{"compound": "Ta2Si", "space_group": "#140", "system": "0.2 at% Ta above stoichiometry", "method": "RPBE + transition-state theory with r²SCAN vibrations", "remark": "the same calculation in r2SCAN missed its lab check on diffusion in compounds; a lower path may exist", "activation energy for net-transport (non-tracer) diffusion of Ta along the c axis at 300 °C [eV]": 2.21, "base-10 logarithm of the net-transport diffusion coefficient of tantalum along [001], as distinct from its tracer value, in cm²/s at 100 °C": -33.5, "base-10 logarithm of the net-transport diffusion coefficient of tantalum along [001], as distinct from its tracer value, in cm²/s at 300 °C": -23.0, "base-10 logarithm of the net-transport diffusion coefficient of tantalum along [001], as distinct from its tracer value, in cm²/s at 400 °C": -20.2}